DFT results

r2SCAN+rVV10 predicts that HNMe2 adsorbed on Si(111), with one Cl on each top Si atom (undissociated, 0.87 molecules/nm²) has a Q_Bader(adsorbate), net of 0.00 e and a shift in the local vacuum level above the surface upon adsorption of 0.19 eV.

r2SCAN+rVV10 gives CO on H-precovered Ru(0001) at one monolayer, H in fcc hollows (undissociated, 0.99 molecules/nm²) a Q_Bader(adsorbate), net of -0.13 e and an adsorption-induced work function change of 0.11 eV.

r2SCAN+rVV10 gives adsorption structure of CH2 on unterminated cubic TaN(100), distorted (undissociated, 0.65 molecules/nm²) (remark: the thin slab distorts; the surface is metastable, as it has a lower form) a Q_Bader(adsorbate), net of -0.85 e, an adsorption-induced work function change of 0.25 eV and an absolute net spin population of the adsorbate from Hirshfeld analysis of 0.00 μ_B.

r2SCAN+rVV10 gives adsorbed NH on bare Mo(110) (undissociated, 0.89 molecules/nm²) a Q_Bader(adsorbate), net of -0.98 e, an adsorption-induced work function change of -0.24 eV and an absolute net spin population of the adsorbate from Hirshfeld analysis of 0.00 μ_B.